Computed values

| Formula | Symmetry | Functional | Result |
|---|---|---|---|
| BaAg2InGe | Imm2 | r²SCAN | bulk modulus 54 GPa |
| lithium thallium silver bromide LiTlAg2Br6 | R3 | r²SCAN | r2SCAN gap without the coupling 0.66 eV |
| Ti-Ni-Zn compound TiNi4Zn | F-43m | r²SCAN | permittivity at 633 nm (ε1) -3.4; permittivity at 633 nm (ε2) 21 |
| LiMn2P3O10 | P2_1/m | r2SCAN+U | mean Bader basin volume (Li) 3.6 Å³; mean Bader basin volume (Mn) 10.2 Å³; mean Bader basin volume (P) 2.8 Å³; mean Bader basin volume (O) 15.1 Å³ |
| MgPdRh2O6 | Cmmm | r²SCAN | interband ε2 (3 eV) 7.7; interband ε2 (5 eV) 6.9 |
| C10H6Cl4CuI2N2 | C2/m | r2SCAN+rVV10 | formation energy -0.07 eV/atom |
| potassium silver bromide K4Ag3Br10 | I4/mmm | r2SCAN+rVV10 | reflectance (450 nm) 2 %; reflectance (550 nm) 9 %; reflectance (633 nm) 15 %; reflectance (650 nm) 17 % |
| potassium sodium indium phosphide K2NaInP2 | Ibam | r2SCAN+rVV10 | bulk over shear modulus 1.73; longitudinal sound speed 4.17 km/s; transverse sound speed 2.38 km/s; mean sound speed 2.65 km/s; Debye temperature 263 K; minimum lattice thermal conductivity 0.55 W/(m K) |
| Pd5ZnAl6 | P2/m | r²SCAN | electrons per atom (filled shells, Pd 4d) 9.4; band centre from the Fermi level (filled shells, Pd 4d) -4.27 eV; electrons per atom (filled shells, Zn 3d) 9.9; band centre from the Fermi level (filled shells, Zn 3d) -8.43 eV; electrons per atom (filled shells, Al 3p) 2.3; band centre from the Fermi level (filled shells, Al 3p) -4.45 eV |
| Rh2IrPt6 | P-1 | r²SCAN | sizes of spin moments (with spin-orbit coupling, Rh) 0.78 μB; sizes of spin moments (with spin-orbit coupling, Ir) 0.43 μB; sizes of spin moments (with spin-orbit coupling, Pt) 0.27 μB; net spin moment (with spin-orbit coupling) 3.49 μB per formula unit |
| Cs2ThBrCl5 | I4mm | HSE06 | calculated band gap 5.89 eV |
| titanium indium antimonide Ti10In3Sb3 | P-62m | r²SCAN | field gradient Vzz (In) 10.9 ×10²¹ V/m²; field gradient's asymmetry (In) 0.76; quadrupole coupling size (In) 204 MHz; highest NQR line (In) 32.4 MHz; field gradient Vzz (Sb) -10.8 ×10²¹ V/m²; field gradient's asymmetry (Sb) 0.86 |
| Pd-Cu-Au compound Pd2Cu5Au | I4/mmm | r²SCAN | mean Bader charge (Pd) -0.30 e; mean Bader charge (Cu) 0.20 e; mean Bader charge (Au) -0.42 e |
| silver cadmium antimonide AgCdSb | F-43m | r2SCAN+rVV10 | elastic constant (C11) 80.5 GPa; elastic constant (C12) 67.9 GPa; elastic constant (C44) 17.3 GPa |
| Sc5Mg4 | I4/mmm | r²SCAN | states at the Fermi level per eV per atom of its element (Sc 3d) 1.30 |
| Cs3CuHg2F9 | C2/m | r2SCAN+U | largest spin moment within a sphere 0.79 μB |